{"compound": "Ta7Pt6", "space_group": "R-3m", "system": "uniaxially strained by -1.5% along [11-20], zero transverse strain", "method": "EAM (force field)", "E(ε) − E(0) [meV per atom]": 3.080, "uniaxial tensile stress (negative in compression) [GPa]": -3.816}
{"compound": "tetragonal CaTiO3", "space_group": "I4/mcm", "system": "+2.4% uniaxial strain along [100]", "method": "GGA-PBEsol", "E(ε) − E(0) [meV per atom]": 4.462, "uniaxial tensile stress (negative in compression) [GPa]": 5.602}
{"compound": "C14H14N4O6", "space_group": "P-1", "system": "+3% uniaxial strain along [100], other dimensions held", "method": "rVV10", "E(ε) − E(0) [meV per atom]": 0.525, "uniaxial tensile stress (negative in compression) [GPa]": 0.605}
{"compound": "ZrNbSi2Bi2", "space_group": "P4mm", "system": "uniaxially strained by +2.4% along [001], zero transverse strain", "method": "r²SCAN", "E(ε) − E(0) [meV per atom]": 5.476, "uniaxial tensile stress (negative in compression) [GPa]": 3.508}
{"compound": "chalcopyrite CdSnAs2", "space_group": "I-42d", "system": "-1.5% biaxial strain in the (110) plane", "method": "r²SCAN", "E(ε) − E(0) [meV per atom]": 4.356, "mean in-plane stress (negative in compression) [GPa]": -1.568}
{"compound": "HfTi2Cr2N5", "space_group": "R3m", "system": "-1.2% equibiaxial strain in (10-10)", "method": "SevenNet-0 (machine-learned potential)", "E(ε) − E(0) [meV per atom]": 2.182, "mean in-plane stress (negative in compression) [GPa]": -2.925}
{"compound": "Ga2Al6N6AsP", "space_group": "Cm", "system": "uniaxial strain ε = +2% along [100]", "method": "MACE-MPA-0 (machine-learned potential)", "E(ε) − E(0) [meV per atom]": 2.800, "uniaxial tensile stress (negative in compression) [GPa]": 3.447}
{"compound": "Sc3UCo6Ge2", "space_group": "P3m1", "system": "+3% biaxial strain in the (0001) plane, other dimensions held", "method": "PET-OMat-S (machine-learned potential)", "E(ε) − E(0) [meV per atom]": 23.36, "mean in-plane stress (negative in compression) [GPa]": 8.162}
{"compound": "KClF6", "space_group": "R-3m", "system": "-0.8% biaxial strain in the (11-20) plane", "method": "GGA-PBEsol", "E(ε) − E(0) [meV per atom]": 0.448, "mean in-plane stress (negative in compression) [GPa]": -0.264}
{"compound": "Pt2Si3", "space_group": "P63/mmc", "system": "+1% uniaxial strain along [11-20], other dimensions held", "method": "PET-OMat-S (machine-learned potential)", "E(ε) − E(0) [meV per atom]": 1.176, "uniaxial tensile stress (negative in compression) [GPa]": 2.202}
{"compound": "2H-ScCuO2", "space_group": "P63/mmc", "system": "+1.5% uniaxial strain along [0001], other dimensions held", "method": "rigid-ion Morse (force field)", "E(ε) − E(0) [meV per atom]": 4.419, "uniaxial tensile stress (negative in compression) [GPa]": 7.224}
{"compound": "TiSiC2", "space_group": "P63mc", "system": "+3.6% shear strain between [0001] and [11-20]", "method": "GGA-PBEsol", "E(ε) − E(0) [meV per atom]": 2.485, "shear stress τ [GPa]": 1.896}
{"compound": "CdO", "space_group": "Fm-3m", "system": "uniaxially strained by +2.25% along [001], zero transverse strain", "method": "r²SCAN", "E(ε) − E(0) [meV per atom]": 3.939, "uniaxial tensile stress (negative in compression) [GPa]": 4.396}
{"compound": "Hf2Ti3CN4", "space_group": "I4mm", "system": "-2% equibiaxial strain in (110)", "method": "CHGNet 0.3.0 (machine-learned potential)", "E(ε) − E(0) [meV per atom]": 9.619, "mean in-plane stress (negative in compression) [GPa]": -7.502}
{"compound": "In5PAs4", "space_group": "Imm2", "system": "+0.75% biaxial strain in the (100) plane", "method": "vdW-DF-cx", "E(ε) − E(0) [meV per atom]": 1.060, "mean in-plane stress (negative in compression) [GPa]": 0.787}
{"compound": "TiAu4", "space_group": "I4/m", "system": "-1.5% uniaxial strain along [110]", "method": "r²SCAN", "E(ε) − E(0) [meV per atom]": 1.264, "uniaxial tensile stress (negative in compression) [GPa]": -1.534}